Task: estimate the PBEsol+D3 result for Na₂AuH₅ [No. 107].
Answer: formation energy -0.12 eV/atom